Simulation summary

BaCu2P2 (I4/mmm) | anisotropic Eliashberg theory in PBEsol | anisotropic Eliashberg T_c 1.2 K